Calculated properties

Co4Pt3 (I4/mmm) was studied in DFT (r2SCAN), where its modulus of the Co atomic spin moment with SO coupling equals 2.06 μB, its modulus of the Pt atomic spin moment with SO coupling equals 0.28 μB and its total spin magnetic moment with spin-orbit coupling equals 8.58 μB per formula unit.
Within DFT (r2SCAN), potassium hexafluoroosmate(V) (KOsF6) (R-3) is found to have a modulus of the Os atomic spin moment with SO coupling of 1.37 μB.
Within r2SCAN+rVV10, Tl2MnSnSe4 (I-42m) is found to have a modulus of the Mn atomic spin moment with SO coupling of 4.31 μB.
Mg2ZrAu3 (P4/mmm) was studied in DFT (r2SCAN), where its modulus of the Zr atomic spin moment with SO coupling equals 0.47 μB.